First-principles data

According to r2SCAN+rVV10//rev-vdW-DF2, the reaction 8 Al3Sc(s) + Sc(MeCp)3(g) → 6 Al4C3(s) + 9 ScH2(s) + 3/2 H2(g) (remark: this method missed its lab check, putting depositions too far uphill) has an E_elec(products) − E_elec(reactants) of -12.29 eV, a reaction Gibbs energy at 200 °C with all gaseous species at partial pressures of 1 bar of -12.94 eV, a reaction Gibbs energy at 300 °C with all gaseous species at partial pressures of 1 bar of -12.57 eV and a reaction Gibbs energy at 400 °C with all gaseous species at partial pressures of 1 bar of -12.22 eV.

According to CCSD(T)//ωB97X-D3(BJ), gaseous HfCl(NH2) (name: amidochlorohafnium) (remark: not checked against measurements; the spin-orbit correction may lower a closed shell slightly too much) has a VIE of 7.42 eV, an IP_ad of 7.08 eV, a VEA of 0.52 eV and an adiabatic EA of 0.67 eV.

According to ωB97M-V/C-PCM//B3LYP-D4, the aqueous cleavage of the Si-N bond of Si(NH2)3-NHSiH3 (a cluster model of silicon nitride) by acetic acid (3 further explicit waters, etchant at 1 mol/L, associative path) (remark: this method missed its lab check) has a free energy of adduct intermediate IM3 with respect to the isolated reactants at 25 °C of -1.5 kJ mol⁻¹, a ΔG of adduct intermediate IM4 with respect to the separate reactants at 25 °C of 49.1 kJ mol⁻¹, a G_rel of the 5th intermediate (adduct, T = 25 °C, referenced to separated reactants) of 26.2 kJ mol⁻¹, a relative free energy of TS6 (Si-N scission, 25 °C, isolated reactants = 0) of 36.0 kJ mol⁻¹ and a Gibbs free energy of the product complex relative to the separated reactants at 25 °C of -37.9 kJ mol⁻¹.

At the rev-vdW-DF2 level, the reaction CH2CH* → CH2* + CH* on Si-terminated Mo5Si3(110) (remark: not checked against measurements) shows a surface reaction energy ΔE, each adsorbate in its own cell of -0.05 eV.

At the r2SCAN-D4//ωB97X-D3(BJ) level, the dissociative (e,2e) reaction of gas-phase BCl leading to Cl⁺ and atomic B (remark: not checked against measurements) shows a thermochemical onset at 0 K of 18.28 eV.

At the transition-state theory on r2SCAN+rVV10 level, the reaction RuO2(OH)(μ-O)* + H2 → RuHO2(μ-O)* + H2O on methylated amorphous SiO2 (a model of SiOCH), with 2.8 Si-CH3 and 1.4 OH per nm², carrying the product of C-H* + RuO4 → C-(RuO4·H)* (1.45 nm² cell, gas at 10 Pa) (remark: not checked against measurements; one patch of a glass that a learned potential made; the slab may have a lower form; with estimated vibrations) shows a log₁₀ of the Arrhenius prefactor for the surface reaction starting from the adsorbed state, in s⁻¹, at 250 °C of 10.8 and a log10 k_fwd (k_fwd in s⁻¹, adsorbed reactant) at 250 °C of -1.9.

According to r2SCAN+rVV10, a surface Ti atom (bonded to 8 Si, and to C of the adsorbate; 0.1 Å below the adsorbate-free surface's top heavy atom) beside reacted GaMe3 (split into C2H6Ga (on Si and Ti) and CH3 (on Si and Ti)) on clean C54-TiSi₂(001) (surface coverage 0.64 nm⁻²) (remark: the thin slab distorts; the surface is metastable, as it has a lower form; other products may be lower) has a d_min(Ti–Si) of 2.54 Å, a longest Ti–Si bond length of 2.96 Å and a surface–adsorbate Ti–C bond length of 2.70 Å.

At the RPBE on rescaled PBEsol geometries level, a free-standing 0.86 nm diameter [10-10] nanowire of Co [P63/mmc] (24 atoms per repeat, 300 K, current along the wire) (remark: not checked against measurements; a lower magnetic state may have been missed) shows a Sharvin conductance of 8.01 G₀, a ballistic conductance per unit area of 1.01 ×10¹⁵ S/m², a ballistic conductance per area normalized to the bulk value of 0.978, a conductivity normalised by its bulk value at the same constant τ of 0.888 and a G↑/(G↑ + G↓) in the ballistic limit (↑ = majority spin) of 56 %.